Simulation summary

amorphous SiO2 with 4.1 OH per nm², etch step (*O)3Si(OH) + COF2(g) → (*O)3SiF + COF(OH)(g) (COF2 replacing OH), at a site where one Si atom starts bonded to O at 1.59, O at 1.61, O at 1.64, O at 1.65 Å, 1.45 nm² cell by ωB97M-V//r²SCAN+rVV10 (remark: r2SCAN+rVV10 missed its lab check on barriers; one patch of a glass that a learned potential made; one site of one small amorphous model; the surface is metastable, as it has a lower form) → activation energy from the adsorbed state 1.53 eV, transition state energy with respect to the separated reactants 1.06 eV, reverse barrier from the adsorbed products 2.14 eV
gaseous iBu, name: isobutyl radical by ωB97M-V//ωB97X-D3(BJ) → energy of the rearranged cation relative to the cation at the neutral geometry -1.82 eV
As + Xe system (two neutral atoms in free space), lowest state found, impact parameter b = 0, vs. Ecm by scalar-relativistic r²SCAN (remark: not checked against measurements) → minimum approach distance at an energy of 1000 eV 0.673 Å, minimum approach distance at an energy of 3000 eV 0.4737 Å
Cl adatom on the Ru(0001) surface with an initial Cl areal density of 6.9 nm⁻², supercell area of 1.02 nm² by RPBE//rev-vdW-DF2 (remark: the same calculation in rev-vdW-DF2 missed its lab check on clean surfaces) → ΔE_ads (negative for stable adsorption) -2.09 eV, change in adsorbate binding energy from the clean surface (positive = weakened, negative = strengthened) 1.31 eV
the gas-phase reaction In(thd)3 → In(thd)2 + thd, thd: 2,2,6,6-tetramethyl-3,5-heptanedionato by ωB97M(2)//PBE0-D3(BJ) (remark: not checked against measurements) → bond dissociation energy at 298 K (as an enthalpy) 399.4 kJ mol⁻¹
pseudomorphic Co film on Ag(100) by rev-vdW-DF2 (remark: the same calculation in r2SCAN+rVV10 missed its lab check on wetting) → wetting energy per atom for monolayer 1 (relative to unstrained bulk metal, negative if wetting is favorable) 1.65 eV, ΔE per atom for adding monolayer 2 from unstrained bulk metal -0.32 eV, ΔE per atom for adding monolayer 3 from unstrained bulk metal 0.29 eV, change in surface energy on adding the first monolayer, relative to the bulk metal 3.13 J/m², average energy per atom to desorb the whole first monolayer as free atoms 3.52 eV, energy per film atom to move the first monolayer from on top of the substrate to just below its top layer -0.56 eV
hcp Ru0.917Pt0.083 random alloy with an I2 stacking fault on (0001), unsegregated by r2SCAN (remark: rough) → excess volume of the fault per unit area 0.08 Å
orthorhombic Nb3B3C [Cmcm], r2SCAN-relaxed structure, c < a < b by r²SCAN+SOC + Boltzmann transport with a constant mean free path (remark: not checked against measurements) → transverse orbital magnetoresistance Δρ/ρ at Bλ = 100 T nm (averaged over three axes) 4.0 %, transverse orbital magnetoresistance Δρ/ρ at Bλ = 1000 T nm (averaged over three axes) 93 %, longitudinal orbital MR (three-axis average, field × mean free path = 100 T nm) 1.9 %, longitudinal orbital MR (three-axis average, field × mean free path = 1000 T nm) 24 %